## clean Si(001)-2×1, gain peak (mostly the antisymmetric P-H stretch of PH2 bonded to Ge) in the infrared difference spectrum (after less before, reacting groups only, field normal to the surface, 20 cm-1 line width) of the step PH3(g) → PH2* + H* (at the two atoms of one dimer (bare Ge and bare Ge)), 2.4 nm² cell
r2SCAN+rVV10 results
remark: not checked against measurements; the product may have lower forms
integrated absorption intensity A gained per cell, as for one IR line of equal height: 2.4 km/mol

## α-cristobalite SiO2(101) with 4.9 single silanols per nm², gain peak (mostly the antisymmetric C-H stretch of CH3 bonded to N) in the infrared difference spectrum (after less before, reacting groups only, field normal to the surface, 20 cm-1 line width) of the step O-SiMe3* + Sn(NMe2)4 → O-Sn(NMe2)3* + SiMe3(NMe2) (earlier: SiMe3(NMe2) binds at O-H and loses NMe2 as HNMe2), 1.6 nm² cell
r2SCAN+rVV10 results
remark: not checked against measurements; the product may have lower forms
integrated absorption intensity A gained per cell, as for one IR line of equal height: 17 km/mol